First-principles data

Calculations on an ordered monolayer of the silanetriol C8H20O3Si (O-H* + R-Si(OH)3 → O-Si(OH)2R* + H2O, R = octyl) on SiO₂(101) (α-cristobalite, 4.9 single Si-OH/nm²) (grafting density 4.9 molecules/nm², 2 per simulation cell) with rev-vdW-DF2 (remark: this kind of calculation missed its lab check; such tilts were far too large; the silanes aren't cross-linked) yield an average angle between the molecular tails and the surface normal of 9.5 degrees.
With rev-vdW-DF2, we obtain for an ordered monolayer of the sulfonic acid C6H6O3S (R-SO3H → RSO3* + ½ H2, R = phenyl) on pristine Cu(111) (grafting density 5.21 molecules/nm², 2 per simulation cell) (remark: this kind of calculation missed its lab check; such tilts were far too large) an average angle between the molecular tails and the surface normal of 13 degrees.